According to binary-encounter-Bethe (BEB) theory on G0W0 levels//ωB97X-D3(BJ), gaseous Fe(chd)(CO)2 (name: dicarbonyl(1,3-cyclohexadiene)iron) (remark: not checked against measurements; a ground state's spin is unsure) has a total electron impact ionisation cross-section at 8 eV of 0.0252 Å², a total electron impact ionisation cross-section at 10 eV of 0.761 Å², a total electron impact ionisation cross-section at 12 eV of 1.67 Å², a total electron impact ionisation cross-section at 15 eV of 3.84 Å², a total electron impact ionisation cross-section at 20 eV of 8.80 Å² and a total electron impact ionisation cross-section at 30 eV of 16.6 Å².
According to binary-encounter-Bethe (BEB) theory on G0W0 levels//ωB97X-D3(BJ), gaseous Mo(C6H6) (name: (benzene)molybdenum) (remark: not checked against measurements) has a total electron impact ionisation cross-section at 8 eV of 1.78 Å², a total electron impact ionisation cross-section at 10 eV of 3.63 Å², a total electron impact ionisation cross-section at 12 eV of 5.66 Å², a total electron impact ionisation cross-section at 15 eV of 8.92 Å², a total electron impact ionisation cross-section at 20 eV of 13.8 Å² and a total electron impact ionisation cross-section at 30 eV of 20.1 Å².
According to binary-encounter-Bethe (BEB) theory on G0W0 levels//ωB97X-D3(BJ), gaseous Ru(CO)3(NH3) (name: amminetricarbonylruthenium) (remark: not checked against measurements) has a total electron impact ionisation cross-section at 8 eV of 0.190 Å², a total electron impact ionisation cross-section at 10 eV of 1.25 Å², a total electron impact ionisation cross-section at 12 eV of 2.39 Å², a total electron impact ionisation cross-section at 15 eV of 3.97 Å², a total electron impact ionisation cross-section at 20 eV of 7.72 Å² and a total electron impact ionisation cross-section at 30 eV of 13.4 Å².
At the binary-encounter-Bethe (BEB) theory on G0W0 levels//ωB97X-D3(BJ) level, gaseous ZnH(NiPr2) (name: (diisopropylamido)hydridozinc) (remark: not checked against measurements) shows a total electron impact ionisation cross-section at 8 eV of 0.0540 Å², a total electron impact ionisation cross-section at 10 eV of 0.434 Å², a total electron impact ionisation cross-section at 12 eV of 1.01 Å², a total electron impact ionisation cross-section at 15 eV of 3.29 Å², a total electron impact ionisation cross-section at 20 eV of 8.25 Å² and a total electron impact ionisation cross-section at 30 eV of 15.5 Å².
At the binary-encounter-Bethe (BEB) theory on G0W0 levels//ωB97X-D3(BJ) level, gaseous SbEt2 (name: diethylantimony) (remark: not checked against measurements) shows a total electron impact ionisation cross-section at 8 eV of 0.0835 Å², a total electron impact ionisation cross-section at 10 eV of 0.750 Å², a total electron impact ionisation cross-section at 12 eV of 1.84 Å², a total electron impact ionisation cross-section at 15 eV of 3.94 Å², a total electron impact ionisation cross-section at 20 eV of 8.08 Å² and a total electron impact ionisation cross-section at 30 eV of 13.6 Å².
According to binary-encounter-Bethe (BEB) theory on G0W0 levels//ωB97X-D3(BJ), gaseous TeMePh (name: methyl(phenyl)tellurium) (remark: not checked against measurements) has a total electron impact ionisation cross-section at 8 eV of 0.228 Å², a total electron impact ionisation cross-section at 10 eV of 1.17 Å², a total electron impact ionisation cross-section at 12 eV of 2.79 Å², a total electron impact ionisation cross-section at 15 eV of 5.66 Å², a total electron impact ionisation cross-section at 20 eV of 10.8 Å² and a total electron impact ionisation cross-section at 30 eV of 17.7 Å².
According to binary-encounter-Bethe (BEB) theory on G0W0 levels//ωB97X-D3(BJ), gaseous HfCpBr (name: bromo(cyclopentadienyl)hafnium) (remark: not checked against measurements; a ground state's spin is unsure; spin-contaminated) has a total electron impact ionisation cross-section at 8 eV of 0.708 Å², a total electron impact ionisation cross-section at 10 eV of 1.67 Å², a total electron impact ionisation cross-section at 12 eV of 3.53 Å², a total electron impact ionisation cross-section at 15 eV of 6.63 Å², a total electron impact ionisation cross-section at 20 eV of 11.4 Å² and a total electron impact ionisation cross-section at 30 eV of 17.5 Å².
According to binary-encounter-Bethe (BEB) theory on G0W0 levels//ωB97X-D3(BJ), gaseous La(NH2)(NEtMe)2 (name: amidobis(ethylmethylamido)lanthanum) (remark: not checked against measurements) has a total electron impact ionisation cross-section at 8 eV of 0.249 Å², a total electron impact ionisation cross-section at 10 eV of 1.57 Å², a total electron impact ionisation cross-section at 12 eV of 3.36 Å², a total electron impact ionisation cross-section at 15 eV of 7.04 Å², a total electron impact ionisation cross-section at 20 eV of 14.3 Å² and a total electron impact ionisation cross-section at 30 eV of 24.3 Å².